First-principles data

Q: What does optB88-vdW give for Co4Pt2Cu [#166] (remark: doubtful: it includes the strain energy of another functional's geometry)?
A: The E_f is 0.1 eV/atom.